Calculated properties

Cd₂BaGe₂ in I4/mmm, #139 by r2SCAN with spin–orbit coupling (remark: The undoped crystal's own electrons and holes change the coefficient by 10 μV/K or more up to 10²¹ per cm³ at 300 K, up to 10²¹ at 600 K and up to 10²¹ at 900 K, and the second set's often at heavier doping and lower temperature too. Those values, of which some even have their sign reversed, hang on the overlap, and on giving electrons and holes the same relaxation time. r2SCAN can close a real gap) → Seebeck coefficient Sa of the undoped material at 300 K 4 μV/K, Seebeck coefficient Sa of the undoped material at 600 K 6 μV/K, Seebeck coefficient Sa of the undoped material at 900 K 5 μV/K, Seebeck coefficient Sc of the undoped material at 300 K -6 μV/K, Seebeck coefficient Sc of the undoped material at 600 K -21 μV/K, Seebeck coefficient Sc of the undoped material at 900 K -39 μV/K
ZnSc2S4 in Fd-3m, holes by HSE06 with spin–orbit coupling → maximum S²σ/τ at 300 K for abs(S) ≥ 100 μV/K 9.6 ×10¹⁰ W/(m K² s)